{"formula": "gaseous AlMe(OH)", "case": "name: hydroxo(methyl)aluminium", "xc": "ωB97X-D3(BJ)", "Hirshfeld charge on the Al atom [e]": 0.41, "Hirshfeld charge on the methyl ligand [e]": -0.16, "Hirshfeld charge on the hydroxo ligand [e]": -0.25, "Hirshfeld spin population on the Al atom": 0.78, "Hirshfeld spin population on the methyl ligand": 0.15, "Hirshfeld spin population on the hydroxo ligand": 0.08}
{"formula": "one As-for-Al substitution 4.0 Å deep in Al₃Ta(110) with Al termination", "xc": "rev-vdW-DF2", "height of As above the clean surface's top atoms [Å]": -3.97, "displacement of As from the lattice site [Å]": 0.01, "distance from As to the nearest Ta [Å]": 2.59, "distance from As to the nearest Al [Å]": 2.91, "Bader charge of As [e]": -1.12, "largest displacement of a host atom [Å]": 0.13}
{"formula": "In₃AlAs₄", "sg": "P4̄3m, cubic", "case": "substitutional Ni impurity at the In site, an ordered alloy, in the growth that favours it most, with chemical potentials relative to the elements of -0.38 eV for Ni and -0.47 eV for In", "xc": "r2SCAN+rVV10 with HSE06 band edges", "remark": "not converged with the cell's size; not checked against measurements", "formation energy with Fermi level at valence band top (charge +2) [eV]": 2.00}
{"formula": "gaseous AuCl(N2)", "case": "name: chloro(dinitrogen)gold", "xc": "ωB97M-V//ωB97X-D3(BJ)", "remark": "not checked against measurements", "vertical ionization energy [eV]": 10.09, "adiabatic ionization energy [eV]": 10.06, "vertical electron affinity [eV]": 0.16, "adiabatic electron affinity (the anion is in loosely held pieces) [eV]": 0.99, "anion vertical detachment energy (the anion is in loosely held pieces) [eV]": 2.27}
{"formula": "gas-phase dissociative electron attachment e⁻ + VCl3(NMe2) → VCl3 + NMe2⁻", "xc": "B2GP-PLYP-D3(BJ)//ωB97X-D3(BJ)", "remark": "not checked against measurements; spin-contaminated", "thermochemical threshold energy at 0 K [eV]": 1.82}
{"formula": "low-density a-InGaZnO₄ model with ρ = 5.24 g·cm⁻³", "case": "O vacancy (charge +1; the missing O was bonded to 2 In and 1 Ga; nearest metals In at 2.4 Å, In at 2.5 Å, Ga at 3.1 Å, Ga at 3.1 Å and In at 3.5 Å)", "xc": "LAK on r2SCAN geometries", "remark": "not checked against measurements; a learned potential made the glass; this form is never the stable one in HSE06", "standard deviation of the whole ESR pattern from In, Ga and H hyperfine splittings [mT]": 79.8, "standard deviation of the whole ESR pattern from In, Ga and H hyperfine splittings (without the nucleus that adds most) [mT]": 16.8, "participation ratio of the spin (as a share of a cell of about 170 atoms)": 0.036}
{"formula": "amorphous In₂O₃ (a-In₂O₃)", "case": "In atom (neighbours O at 2.03, 2.10, 2.16, 2.20 and 2.25 Å; nearest metal In at 3.32 Å; 2.56 Å from the defect) at interstitial H (charge +1; as a hydroxyl; nearest metals In at 2.6 Å, In at 2.7 Å, In at 2.8 Å, In at 2.9 Å and In at 3.1 Å)", "xc": "r2SCAN ΔSCF", "remark": "not checked against measurements; a learned potential made the glass; without the cell's charged background, about 0.2 eV higher per unit of positive charge", "core-level In 3d binding-energy shift (relative to its element's mean in the defect-free film) [eV]": 0.38}
{"formula": "one Hf atom filling a single Si vacancy 0.3 Å beneath the Ni/Si-terminated (111) facet of NiSi", "case": "axes b < a < c", "xc": "RPBE on rescaled rev-vdW-DF2 geometries", "remark": "the same calculation in rev-vdW-DF2 missed its lab check on pure metals", "substitution energy (Hf taken from solid Hf, Si returned to solid Si) [eV]": -0.25, "segregation energy (from the like site 4.9 Å deep, negative if this site is favored) [eV]": -0.74}
{"formula": "TaSi₂ (tantalum disilicide)", "sg": "P6₂22, hexagonal", "case": "Pd substituting for Ta at the (0001) stacking fault, with a shift of 1/6[2-1-10]", "xc": "DFT (r2SCAN)", "Bader charge of Pd (on the site nearest the fault plane) [e]": -0.49, "distance from Pd to its nearest atom (on the site nearest the fault plane) [Å]": 2.599, "Bader charge of Pd (far from the fault) [e]": -0.50, "distance from Pd to its nearest atom (far from the fault) [Å]": 2.607, "relaxation volume (far from the fault) [Å³]": -0.7}
{"formula": "an adlayer of atomic P on Co/Si-terminated CoSi2(110)", "case": "1.21 nm² cell", "xc": "rev-vdW-DF2", "remark": "not checked against measurements; lies above a mixture of thinner and denser layers in rev-vdW-DF2", "mean formation energy per adsorbate (7.4 per nm², against PH3(g) and H2(g)) [eV]": -0.84}
{"formula": "HfCl4 adsorbed on Si(111), with one F on each top Si atom", "case": "coverage 0.87 per nm², reacted: split into HfFCl3 (with F from the surface, on F) and Cl (on Si), 1 Hf-Cl bond opened", "xc": "HSE06-D3//r2SCAN+rVV10", "remark": "not checked against measurements; an idealized termination; other products may be lower", "reactive adsorption energy from the gas (negative if exothermic) [eV]": -0.55}
{"formula": "baddeleyite (zirconia)", "case": "O vacancy neighboring an O vacancy, charge +1, spin 1/2, on the O site with 4 Zr at a mean 2.21 Å and the O site with 3 Zr at a mean 2.09 Å, about C1 symmetry, nucleus: Zr with 7 O at 2.06 to 2.27 Å, 3.41 Å from the atom with the most spin", "xc": "r2SCAN on HSE06 geometries", "net spin on the atom (in its Voronoi cell) [electrons]": 0.005}
{"formula": "the first transition state in the aqueous cleavage of the Si-N bond of Si(NH2)(OH)2-N(SiH3)2 (a cluster model of silicon nitride) by OH⁻", "case": "3 further explicit waters, etchant at 1 mol/L, associative path; at this point: Si-O forms and H transfer", "xc": "B3LYP-D4/C-PCM", "Si-N distance (bond to the leaving group) [Å]": 1.762, "magnitude of the imaginary frequency [cm-1]": 149, "Si-O distance (forming bond) [Å]": 2.466, "angle between the forming bond and the bond to the leaving group [degrees]": 178}
{"formula": "amorphous indium gallium oxide with an atomic In:Ga ratio of 1:5", "case": "O atom (neighbours Ga at 1.88 Å (which has 4 O), Ga at 2.00 Å (4 O), Ga at 2.01 Å (4 O); 1.76 Å from the defect) at an O vacancy holding one H (charge 0; as H on metal; the missing O was bonded to 3 Ga; nearest metals Ga at 1.7 Å, Ga at 1.9 Å, Ga at 2.2 Å, In at 3.1 Å and Ga at 3.4 Å)", "xc": "DFT (r2SCAN)", "remark": "not checked against measurements; a learned potential made the glass; this form is never the stable one in HSE06", "isotropic ¹⁷O hyperfine coupling [MHz]": -105, "principal ¹⁷O hyperfine value (smallest in size) [MHz]": -92.0, "principal ¹⁷O hyperfine value (middle in size) [MHz]": -92.0, "principal ¹⁷O hyperfine value (largest in size) [MHz]": -131}
{"formula": "amorphous SiO₂ with 4.1×10¹⁴ OH/cm²", "case": "reaction O-H* + Ru(PhEt)(Et-chd) → O-Ru(PhEt)(Et-chd·H)* (Ru(PhEt)(Et-chd) = (1-ethyl-1,4-cyclohexadiene)(ethylbenzene)ruthenium) at a full inhibitor layer of butylphosphonic acid (bound by BuPO3H2 + OH* → PC4H10O3* + H2O; 3.4 per nm²), less one molecule per cell,, 1.45 nm² cell", "xc": "r2SCAN+rVV10", "remark": "not checked against measurements; a spectator ligand has slipped on or left its metal; an unconfirmed saddle; one patch of a glass that a learned potential made; the slab has a lower form", "transition-state energy (relative to the separated reactants) [eV]": 0.82, "activation barrier (from the adsorbed state) [eV]": 1.76, "shift of the transition-state energy by the inhibitor (inhibited less uninhibited surface, each at its best site) [eV]": 1.62}
{"formula": "PdSi (palladium monosilicide)", "sg": "Pnma, orthorhombic", "case": "Pd interstitial, in an open site, not as a dumbbell, lowest such form found", "xc": "RPBE + dilute-defect thermodynamics with r2SCAN vibrations", "remark": "not checked against measurements", "log10 of the equilibrium concentration per lattice site at 400 °C (stoichiometric crystal)": -11.6, "log10 of the equilibrium concentration per lattice site at 400 °C (0.2 at.% excess Pd)": -8.0, "log10 of the equilibrium concentration per lattice site at 400 °C (0.2 at.% excess Si)": -14.3}